Q: What does transition-state theory on HSE06-D3(BJ)//r2SCAN+rVV10 with a CCSD(T) cluster correction give for the etch step (*O)2SiF2 + HCl(g) → (*O)SiClF2 + *OH (HCl breaking the Si-O back bond; once the site has reacted with 2 HF) on bare α-quartz SiO2(0001), closed by siloxane bridges (1.44 nm² cell) (remark: r2SCAN+rVV10 missed its lab check on barriers)?
A: The log10 of the reaction rate per free site in s⁻¹ from the gas phase at 1 Torr and 25 °C is -19.5, the log10 of the reaction rate per free site in s⁻¹ from the gas phase at 1 Torr and 250 °C is -10.2, the log10 of the reaction rate per free site in s⁻¹ from the gas phase at 1 Torr and 600 °C is -5.1, the log10(k/s⁻¹) for barrier crossing from the adsorbed state at 25 °C is -13.7 and the log10(k/s⁻¹) for barrier crossing from the adsorbed state at 250 °C is -3.1.